Simulation summary

vdW-DF predicts that Fe3N2 in I4/mmm (spins alternating (110) planes) has a magnetization M of 0.00 μB/atom.